vdW-DF-C09 gives Rh$_2$MgSi (space group #225) a calculated band gap of 0.00 eV.

PBEsol predicts that AlRh2Si (space group P4/mmm) has a B$_0$ of 218 GPa.

r2SCAN+rVV10 predicts that NiPtAgW (space group #119) (lattice parameters set to WRhPtNi values) has a net magnetic moment μ of 0.00 Bohr magnetons per atom.

PBEsol predicts that CuHg2GaTe3S (space group P1) has a formation enthalpy of -0.23 eV per atom.

HLE16 predicts that AlGaSc$_2$N$_4$ (space group #123) has a CBM effective mass of 0.33 m_e.

PBEsol predicts that LiSrZnF6 (space group P312) (+1.5% biaxial strain in the (0001) plane) has an average DOS within approximately ±0.2 eV of the Fermi level of 1.062 states/eV per atom, an E(ε) − E(0) of 1.476 meV atom⁻¹ and a half-trace of the in-plane stress tensor (compression negative) of 1.119 GPa.

PET-MAD-S 1.6 (machine-learned potential) predicts that PtWTaTi (space group #216) (remark: without LO-TO splitting) has a highest phonon wavenumber at q = 0 (without LO–TO splitting) of 240 cm⁻¹.

MACE-MPA-0 (machine-learned potential) gives CuIrTi (space group #107) a cell volume per atom of 14.2 Å3/atom.

r2SCAN+SOC predicts that GaRhSr (space group #129) (biaxially strained by -0.75% in the (001) plane) has an average DOS within approximately ±0.2 eV of the Fermi level of 0.255 states/eV per atom, an E(ε) − E(0) of 1.192 meV atom⁻¹ and a half-trace of the in-plane stress tensor (compression negative) of -0.945 GPa.

BLYP predicts that AuPt (space group #194) has a cell volume per atom of 18.1 Å3/atom.

HSE06 predicts that Ru$_2$Ta (space group #65) has a formation enthalpy of -0.35 eV per atom.

HSE06 gives Ag$_4$KCsRb$_2$Se$_4$ (space group #12) (lattice parameters set to Rb$_2$CsKAg$_4$Te$_4$ values) a calculated band gap of 0.93 eV.